We ran BLYP+D3(BJ) on the Te_{Se} defect (site 1 of 3) in a sheet of GaSe (gallium selenide) (1 in 18) (remark: doubtful) and found that its conduction band minimum below the vacuum level is 3.32 eV.
When the (1 1 0) surface of ZrNbO4 (zirconium niobium oxide) [I41md] (9.6 Å film) is calculated with DFT (LDA), the conduction band minimum below the vacuum level is 4.25 eV.
When the (1 0 0) surface of RbAgO2 (rubidium silver oxide) [Cmcm] (7.0 Å film) is calculated with DFT (LDA), the conduction band minimum below the vacuum level is 3.82 eV.
When the Ag2ClBr (1 0 0) surface [Fmm2] (11.2 Å film) is calculated with DFT-HSE06, the conduction band minimum below the vacuum level is 3.95 eV.
We ran DFT-r2SCAN on the Zn3S2Se (1 1 0) surface [Cmc21] (11.3 Å film) and found that its conduction band minimum below the vacuum level is 3.41 eV.
When a two-dimensional crystal of TiPtSe4 (titanium platinum selenide) is calculated with DFT-r2SCAN, the conduction band minimum below the vacuum level is 4.84 eV.
When the (1 0 0) surface of BaNiO2 (barium nickel oxide) [Cmcm] (11.3 Å film) is calculated with DFT-r2SCAN, the conduction band minimum below the vacuum level is 2.52 eV.
We ran PBEsol+D3(BJ) on a sheet of SnSe2 [R-3m] (1 layer) and found that its conduction band minimum below the vacuum level is 5.06 eV. In experiments on SnSe2 (P-3m1), the electron affinity is 5.18 eV (n-type).
We ran DFT-HSE06 on the (100) surface of Sr3AsSb [Pmmn] (9.5 Å film) and found that its conduction band minimum below the vacuum level is 2.48 eV.
We ran PBEsol+SOC on the (1 0 0) surface of CsCaMnCl6 (cesium calcium manganese chloride) [C2] (3.5 Å film) and found that its conduction band minimum below the vacuum level is 5.52 eV.
When the Al2B3P4As (11-20) surface [R3m] (3.5 Å film) is calculated with DFT-r2SCAN, the conduction band minimum below the vacuum level is 4.42 eV.
When the (11-20) surface of RbScTe2 (rubidium scandium telluride) [R-3m] (8.5 Å film) is calculated with DFT-HSE06, the conduction band minimum below the vacuum level is 2.57 eV.
When the Rb2AgPS4 (1 0 0) surface [P-1] (11.5 Å film) is calculated with HSEsol, the conduction band minimum below the vacuum level is 1.39 eV.
We ran DFT-PBEsol on the (0 1 0) surface of MgCdZn2Se4 (magnesium cadmium zinc selenide) [Cm] (6.2 Å film) and found that its conduction band minimum below the vacuum level is 3.78 eV.
When a two-dimensional crystal of CaS2O6 [R3] (2 layers) is calculated with HISS, the conduction band minimum below the vacuum level is 1.76 eV.
We ran N12-SX on the (11-20) surface of K-Cd-Bi compound K4CdBi2 [R-3m] (6.1 Å film) and found that its conduction band minimum below the vacuum level is 1.53 eV.
When a two-dimensional crystal of Pt3TeSe5 [R3] (2 layers) is calculated with r2SCAN+rVV10 (remark: doubtful), the conduction band minimum below the vacuum level is 4.87 eV.
When the Cd5S4Se (1 0 0) surface [I-4] (4.6 Å film) is calculated with DFT-PBEsol, the conduction band minimum below the vacuum level is 4.64 eV.
We ran GAM on the (1 0 0) surface of Na3LiWO5 (sodium lithium tungsten oxide) [P-1] (10.4 Å film) and found that its conduction band minimum below the vacuum level is 0.95 eV.
When the (001) surface of MgPb2S3 [Immm] (12.2 Å film) is calculated with DFT-r2SCAN, the conduction band minimum below the vacuum level is 3.22 eV.
We ran DFT-HSE06 on the N_{O} defect in a sheet of CrOCl (25% N) (remark: doubtful) and found that its conduction band minimum below the vacuum level is 6.53 eV.
When the (001) surface of CoGeTe [Pbca] (16.5 Å film) is calculated with DFT-HSE06, the conduction band minimum below the vacuum level is 4.46 eV.
We ran DFT-HSE06 on the Pb4Se3Te (1 1 0) surface [P4/mmm] (6.2 Å film) and found that its conduction band minimum below the vacuum level is 3.01 eV.
When a (11-20)-oriented film of InAl2NAs2 (about 8 Å thick (on the ordered crystal's own axes), with P for the outermost As) is calculated with DFT-PBEsol, the conduction band minimum below the vacuum level is 4.53 eV.